{"compound": "Cr-Ru-Pd compound CrRu6Pd2", "space_group": "Immm", "method": "MACE-MPA-0 (machine-learned potential)", "bulk modulus [GPa]": 254}
{"compound": "Ru-Rh-Ni-Cu compound RuRhNi2Cu8", "space_group": "I4/mmm", "method": "PET-OMat-S (machine-learned potential)", "bulk modulus [GPa]": 170}
{"compound": "HfTi4N5 (hafnium titanium nitride)", "space_group": "I4/mmm", "method": "DFT-PBEsol", "bulk modulus [GPa]": 289}
{"compound": "W", "space_group": "Im-3m", "method": "SevenNet-0 (machine-learned potential)", "bulk modulus [GPa]": 300, "measured": "bulk modulus 310 GPa (bcc, 298 K)"}
{"compound": "HfSb (hafnium antimonide)", "space_group": "P2_13", "method": "PET-OMat-S (machine-learned potential)", "bulk modulus [GPa]": 107}
{"compound": "Fe-Co-Pt compound Fe2CoPt3", "space_group": "P2/m", "method": "DFT-PBEsol", "bulk modulus [GPa]": 235}
{"compound": "Cs2TaBr2I4", "space_group": "C2/m", "method": "SevenNet-l3i5 (machine-learned potential)", "bulk modulus [GPa]": 8}
{"compound": "La-Rh-Co compound La6RhCo2", "space_group": "P-31m", "method": "DFT-PBEsol", "bulk modulus [GPa]": 24}
{"compound": "CaPdPtGe2 (calcium palladium platinum germanide)", "space_group": "I-4m2", "method": "DFT-PBEsol", "bulk modulus [GPa]": 102}
{"compound": "Cs2AgIrCl6", "space_group": "Fm-3m", "method": "PET-OMat-S (machine-learned potential)", "bulk modulus [GPa]": 28}
{"compound": "Ag2SnTiS4 (silver tin titanium sulfide)", "space_group": "Pmn2_1", "method": "PET-OMat-S (machine-learned potential)", "bulk modulus [GPa]": 38}
{"compound": "Sc-Cu-Ag-Al compound ScCuAgAl3", "space_group": "P6_3/mmc", "method": "PET-OMAD-S (machine-learned potential)", "bulk modulus [GPa]": 100}
{"compound": "Mg3ZrPt2", "space_group": "Pmc21", "method": "DFT-PBEsol", "bulk modulus [GPa]": 99}
{"compound": "LuScGe2", "space_group": "Pm", "method": "DFT-r2SCAN", "bulk modulus [GPa]": 94}
{"compound": "La2CuZn4Al3", "space_group": "P-4m2", "method": "DFT-HSE06", "bulk modulus [GPa]": 73}
{"compound": "BaSiF6", "space_group": "Fm-3m", "method": "PET-MAD-S 1.6 (machine-learned potential)", "bulk modulus [GPa]": 53}
{"compound": "CsRb2Ag3AsP", "space_group": "R3m", "method": "DFT-HSE06", "bulk modulus [GPa]": 22}
{"compound": "Cs2PbSn2Te4 (cesium lead tin telluride)", "space_group": "C2/m", "method": "PET-MAD-S 1.6 (machine-learned potential)", "bulk modulus [GPa]": 18}
{"compound": "FrAgSnF6 (francium silver tin fluoride)", "space_group": "P312", "method": "DFT-HSE06", "bulk modulus [GPa]": 19}
{"compound": "CaZnO2 (calcium zinc oxide)", "space_group": "Pnma", "method": "rigid-ion Morse (force field)", "bulk modulus [GPa]": 124}
{"compound": "Rb2Cu2HfTe4 (rubidium copper hafnium telluride)", "space_group": "C222", "method": "PET-OMat-S (machine-learned potential)", "bulk modulus [GPa]": 21}
{"compound": "CdHgSSe", "space_group": "P3m1", "method": "DFT-PBEsol", "bulk modulus [GPa]": 56}
{"compound": "V-Rh-Ni compound V6RhNi", "space_group": "Pm-3", "method": "PET-OMat-S (machine-learned potential)", "bulk modulus [GPa]": 195}
{"compound": "CuClI", "space_group": "P-1", "method": "DFT-PBEsol", "bulk modulus [GPa]": 18}